Within r2SCAN, Rb2HfF6 in P-3m1 is found to have a computed min. direct gap of 8.20 eV.